Calculated properties

Within vdW-DF2, CoCp(CO)2 adsorbed on bare W(110) (molecular adsorbate, areal density 0.88 nm⁻²) (remark: at best metastable, as a reacted form is lower in r2SCAN+rVV10) is found to have a minimum C-W distance between adsorbate C and surface W of 2.15 Å.